hexagonal MnNiGe (P63/mmc): theory against experiment

Lattice constant c: calculated: PBE 5.261 Å | measured: 5.391 Å (MnGeNi type, hexagonal); 5.392 Å (Ni2In type)
Lattice constant a: calculated: PBE 4.079 Å | measured: 4.066 Å (MnGeNi type, hexagonal); 4.06 Å (NiAs type)